formula  symmetry  case  functional  lowest optical phonon at the zone centre (negative if imaginary) [cm⁻¹]
In2BNP2  Cm  -  DFT-PBEsol  67.24
η-Ti3N2  -  pressurized to 15 GPa  HSE12  183.8